DFT results

amorphous In-Ga oxide (In:Ga = 2:1), In atom (bonded to 7 O; to 6 O without the defect; 3.04 Å from the defect) at an O vacancy (charge +2; the missing O was bonded to 2 In and 1 Ga; nearest metals Ga at 2.0 Å, In at 2.3 Å, In at 2.5 Å, Ga at 2.7 Å and In at 3.0 Å) by HSE06 on r2SCAN geometries (remark: such values missed their lab check, which had only other elements; a learned potential made the glass) => ¹¹⁵In nuclear quadrupole coupling constant (C_Q) -225 MHz
amorphous In-Zn oxide (In:Zn = 5:1), In atom (bonded to 5 O; to 6 O without the defect; 2.98 Å from the defect) at interstitial H (charge -1; as a hydroxyl; nearest metals In at 2.6 Å, In at 3.0 Å, In at 3.0 Å, In at 3.3 Å and In at 3.3 Å) by DFT (r2SCAN) (remark: such values missed their lab check, which had only other elements; a learned potential made the glass; the structure isn't a minimum in HSE06; it may ionize in a larger cell; metals trap two of the electrons, and in HSE06 such forms are almost never as stable as charge +1; includes a lasting rearrangement of the glass) => ¹¹⁵In nuclear quadrupole coupling constant (C_Q) -311 MHz, EFG asymmetry parameter η 0.73
non-crystalline In-Zn oxide of metal composition In:Zn = 1:2, In atom (bonded to 5 O; to 6 O without the defect; 2.65 Å from the defect) at an O vacancy holding one H (charge +1; as H on metal; the missing O was bonded to 3 In and 2 Zn; nearest metals Zn at 1.9 Å, In at 2.1 Å, In at 2.5 Å, In at 2.7 Å and Zn at 2.7 Å) by HSE06 on r2SCAN geometries (remark: such values missed their lab check, which had only other elements; a learned potential made the glass) => ¹¹⁵In nuclear quadrupole coupling constant (C_Q) 307 MHz
amorphous In-Ga-Zn oxide (In:Ga:Zn = 3:2:1), In atom (bonded to 5 O; 2.51 Å from the defect) at interstitial H (charge +1; as a hydroxyl; nearest metals In at 2.3 Å, In at 2.5 Å, In at 2.6 Å, Zn at 2.7 Å and In at 2.8 Å) by LAK on r2SCAN geometries (remark: such values missed their lab check, which had only other elements; a learned potential made the glass) => ¹¹⁵In nuclear quadrupole coupling constant (C_Q) -124 MHz
non-crystalline In-Ga oxide of metal composition In:Ga = 1:2, In atom (neighbours O at 2.01, 2.13, 2.14, 2.18 and 2.53 Å; nearest metal Ga at 3.06 Å; 3.88 Å from the defect) at an O vacancy (charge +2; the missing O was bonded to 2 In and 2 Ga; nearest metals In at 2.0 Å, Ga at 2.3 Å, Ga at 2.4 Å, In at 2.5 Å and In at 3.5 Å) by LAK on r2SCAN geometries (remark: such values missed their lab check, which had only other elements; a learned potential made the glass) => ¹¹⁵In nuclear quadrupole coupling constant (C_Q) -356 MHz, EFG asymmetry parameter η 0.32
amorphous form of In<sub>2</sub>O<sub>3</sub>, In atom (bonded to 6 O; to 5 O without the defect; 2.57 Å from the defect) at interstitial H (charge -1; as a hydroxyl; nearest metals In at 2.4 Å, In at 2.6 Å, In at 2.6 Å, In at 2.9 Å and In at 2.9 Å) by DFT (r2SCAN) (remark: such values missed their lab check, which had only other elements; a learned potential made the glass; it may ionize in a larger cell; metals trap two of the electrons, and in HSE06 such forms are almost never as stable as charge +1; includes a lasting rearrangement of the glass) => ¹¹⁵In nuclear quadrupole coupling constant (C_Q) -140 MHz, EFG asymmetry parameter η 0.10
low-density amorphous InGaZnO<sub>4</sub> (5.24 g/cm³), In atom (with a share of the trapped electrons; neighbours O at 2.10, 2.20, 2.25 and 2.63 Å; nearest metal In at 2.83 Å; 4.36 Å from the defect) at interstitial H (charge -1; as a hydroxyl; nearest metals Zn at 2.5 Å, Zn at 2.6 Å, In at 2.8 Å, Ga at 2.9 Å and Zn at 3.1 Å) by LAK on r2SCAN geometries (remark: such values missed their lab check, which had only other elements; a learned potential made the glass; the structure isn't a minimum in HSE06; metals trap two of the electrons, and in HSE06 such forms are almost never as stable as charge +1) => ¹¹⁵In nuclear quadrupole coupling constant (C_Q) -373 MHz, EFG asymmetry parameter η 0.72
a-InGaZnO (In:Ga:Zn = 10:1:1), In atom (bonded to 6 O; 3.89 Å from the defect) at interstitial H (charge -1; as H on metal; nearest metals In at 1.9 Å, In at 2.0 Å, Zn at 2.5 Å, In at 3.0 Å and In at 3.6 Å) by LAK on r2SCAN geometries (remark: such values missed their lab check, which had only other elements; a learned potential made the glass; usually not the lowest form at this charge; the sign means little, as η is near 1) => ¹¹⁵In nuclear quadrupole coupling constant (C_Q) -168 MHz
a-InGaZnO (In:Ga:Zn = 1:4:1), In atom (bonded to 4 O; 2.88 Å from the defect) at an O vacancy holding two H (charge +2; as one H on metal and a hydroxyl; the missing O was bonded to 3 Ga; nearest metals Ga at 1.5 Å, Zn at 2.9 Å, Ga at 3.0 Å, Ga at 3.0 Å and Ga at 3.0 Å) by DFT (r2SCAN) (remark: such values missed their lab check, which had only other elements; a learned potential made the glass; includes a lasting rearrangement of the glass) => ¹¹⁵In nuclear quadrupole coupling constant (C_Q) 225 MHz, EFG asymmetry parameter η 0.31
non-crystalline In-Zn oxide of metal composition In:Zn = 2:1, In atom (bonded to 5 O; 2.55 Å from the defect) at interstitial H (charge +1; as a hydroxyl; nearest metals Zn at 2.5 Å, In at 2.6 Å, In at 2.6 Å, Zn at 2.7 Å and In at 2.8 Å) by LAK on r2SCAN geometries (remark: such values missed their lab check, which had only other elements; a learned potential made the glass) => ¹¹⁵In nuclear quadrupole coupling constant (C_Q) -143 MHz
a-InGaZnO (In:Ga:Zn = 5:1:3), In atom (bonded to 5 O at 2.07 to 2.29 Å) (the higher in coupling of 2 such), defect-free, melt-quenched sample 6 by DFT (r2SCAN) (remark: such values missed their lab check, which had only other elements; a learned potential made the glass) => ¹¹⁵In nuclear quadrupole coupling constant (C_Q) 197 MHz, EFG asymmetry parameter η 0.82
amorphous In-Ga-Zn oxide (In:Ga:Zn = 3:1:1), In atom (bonded to 6 O; to 5 O without the defect; 2.70 Å from the defect) at interstitial H (charge -1; as a hydroxyl; nearest metals Zn at 2.5 Å, Ga at 2.7 Å, In at 2.7 Å, Zn at 2.7 Å and In at 2.9 Å) by DFT (r2SCAN) (remark: such values missed their lab check, which had only other elements; a learned potential made the glass; it may ionize in a larger cell; metals trap two of the electrons, and in HSE06 such forms are almost never as stable as charge +1) => ¹¹⁵In nuclear quadrupole coupling constant (C_Q) 123 MHz, EFG asymmetry parameter η 0.58
non-crystalline In-Ga oxide of metal composition In:Ga = 3:1, In atom (bonded to 6 O; 3.69 Å from the defect) at interstitial H (charge -1; as H on metal; nearest metals In at 1.8 Å, In at 1.9 Å, In at 2.9 Å, In at 3.2 Å and In at 3.3 Å) by DFT (r2SCAN) (remark: such values missed their lab check, which had only other elements; a learned potential made the glass; usually not the lowest form at this charge) => ¹¹⁵In nuclear quadrupole coupling constant (C_Q) -233 MHz, EFG asymmetry parameter η 0.40
amorphous In-Ga-Zn oxide (In:Ga:Zn = 2:1:3), In atom (bonded to 5 O; 2.28 Å from the defect) at an O vacancy (charge +2; the missing O was bonded to 3 In and 1 Zn; nearest metals In at 2.3 Å, In at 2.3 Å, In at 2.4 Å, Zn at 2.8 Å and Zn at 3.3 Å) by DFT (r2SCAN) (remark: such values missed their lab check, which had only other elements; a learned potential made the glass) => ¹¹⁵In nuclear quadrupole coupling constant (C_Q) 293 MHz, EFG asymmetry parameter η 0.47
amorphous In-Zn oxide (In:Zn = 1:1), In atom (bonded to 5 O at 2.06 to 2.24 Å), defect-free, quenched sample 5 by DFT (r2SCAN) (remark: such values missed their lab check, which had only other elements; a learned potential made the glass) => ¹¹⁵In nuclear quadrupole coupling constant (C_Q) -139 MHz, EFG asymmetry parameter η 0.77
non-crystalline In-Ga oxide of metal composition In:Ga = 1:1, In atom (bonded to 5 O; 3.86 Å from the defect) at interstitial H (charge -1; as H on metal; nearest metals Ga at 1.7 Å, In at 1.8 Å, Ga at 2.7 Å, In at 3.1 Å and Ga at 3.3 Å) by DFT (r2SCAN) (remark: such values missed their lab check, which had only other elements; a learned potential made the glass; usually not the lowest form at this charge; includes a lasting rearrangement of the glass) => ¹¹⁵In nuclear quadrupole coupling constant (C_Q) 325 MHz, EFG asymmetry parameter η 0.07
a-InGaZnO (In:Ga:Zn = 1:1:2), In atom (bonded to 5 O at 2.07 to 2.20 Å), defect-free, melt-quenched sample 7 by DFT (r2SCAN) (remark: such values missed their lab check, which had only other elements; a learned potential made the glass) => ¹¹⁵In nuclear quadrupole coupling constant (C_Q) 129 MHz, EFG asymmetry parameter η 0.84
a-InGaZnO (In:Ga:Zn = 2:1:2), In atom (bonded to 5 O; to 6 O without the defect; 3.53 Å from the defect) at interstitial H (charge +1; as a hydroxyl; nearest metals Zn at 2.5 Å, In at 2.7 Å, Zn at 2.7 Å, In at 2.8 Å and In at 3.5 Å) by DFT (r2SCAN) (remark: such values missed their lab check, which had only other elements; a learned potential made the glass; includes a lasting rearrangement of the glass; the sign means little, as η is near 1) => ¹¹⁵In nuclear quadrupole coupling constant (C_Q) 337 MHz, EFG asymmetry parameter η 0.90
a-InGaZnO (In:Ga:Zn = 1:2:1), In atom (bonded to 5 O at 2.06 to 2.19 Å), defect-free, melt-quenched sample 5 by HSE06 on r2SCAN geometries (remark: such values missed their lab check, which had only other elements; a learned potential made the glass) => ¹¹⁵In nuclear quadrupole coupling constant (C_Q) 344 MHz
non-crystalline In-Ga oxide of metal composition In:Ga = 1:5, In atom (bonded to 6 O; 3.71 Å from the defect) at an O vacancy (charge 0; the missing O was bonded to 3 Ga; nearest metals Ga at 1.4 Å, Ga at 1.6 Å, Ga at 2.8 Å, Ga at 3.2 Å and Ga at 3.4 Å) by DFT (r2SCAN) (remark: such values missed their lab check, which had only other elements; a learned potential made the glass) => ¹¹⁵In nuclear quadrupole coupling constant (C_Q) 108 MHz, EFG asymmetry parameter η 0.50
a-InGaZnO (In:Ga:Zn = 2:3:1), In atom (neighbours O at 2.08, 2.12, 2.15 and 2.30 Å; H at 1.82 Å; nearest metal Ga at 3.18 Å; 1.82 Å from the defect) at an O vacancy holding two H (charge 0; as two H on metals; the missing O was bonded to 2 In and 2 Ga; nearest metals Ga at 2.2 Å, In at 2.3 Å, In at 2.4 Å, Ga at 2.5 Å and In at 3.4 Å) by HSE06 on r2SCAN geometries (remark: such values missed their lab check, which had only other elements; a learned potential made the glass) => ¹¹⁵In nuclear quadrupole coupling constant (C_Q) 143 MHz, EFG asymmetry parameter η 0.48
a-InGaZnO (In:Ga:Zn = 4:1:1), In atom (bonded to 5 O; 3.34 Å from the defect) at interstitial H (charge +1; as a hydroxyl; nearest metals Ga at 2.7 Å, Ga at 2.7 Å, In at 2.8 Å, In at 2.8 Å and In at 3.0 Å) by LAK on r2SCAN geometries (remark: such values missed their lab check, which had only other elements; a learned potential made the glass) => ¹¹⁵In nuclear quadrupole coupling constant (C_Q) 274 MHz